Calculated properties

According to PBEsol, the Ag_Mg defect in MgScCo4B4 [#123] (site fraction 1/4) has an energy of substitution of 1.25 eV.

According to LDA, the Ir_Si defect in β-trisilicon tetranitride [#176] (site fraction 1/18) (remark: doubtful: it includes the strain energy of another functional's geometry) has an energy of substitution of 7.81 eV.

According to PBEsol, the Lu_In defect (10-fold site) in TlSe-type indium(II) telluride (site fraction 1/16) (remark: doubtful: the cell's symmetry or starting geometry may have kept it from a lower structure) has an energy of substitution of -1.60 eV.

At the PBEsol level, N substituting for C in Cr23C6 [Fm-3m] (1 in 6) shows an energy of substitution of -0.46 eV.